r2SCAN ΔSCF on r2SCAN+rVV10 geometries gives a surface Ge atom (bonded to 3 Ge, and to Si of the adsorbate; 0.4 Å below the adsorbate-free surface's top heavy atom) beside reacted SiH3Cl (split into SiH3 (on Ge) and Cl (on Ge)) on unpassivated germanium (100) in the p(2×2) tilted-dimer structure (adsorbed at an areal density of 0.78/nm²) (remark: its lab check passed, but had no case like this; a 3p hole stands in for the 3d one; other products may be lower) a core-level Ge 3d5/2 binding energy (from the vacuum level of the adsorbate-free surface, calibrated to one measured line) of 33.83 eV, a core-level Ge 3d5/2 binding-energy shift (relative to the substrate's own line) of 0.03 eV, an initial-state part of the Ge 3d5/2 shift (relative to the substrate's own line) of -0.07 eV and a final-state (screening) part of the Ge 3d5/2 shift (relative to the substrate's own line) of 0.10 eV.